At the rMS-RPBEl level, the monoclinic AsIn3S3 (010) surface (Cm, #8) (film thickness 10.1 Å) shows a calculated band-gap energy of 1.43 eV. At the DFT-HSE06 level, the orthorhombic Pd2PtZr (001) surface (Cmcm, #63) (film thickness 9.2 Å) shows a calculated band-gap energy of 0.00 eV.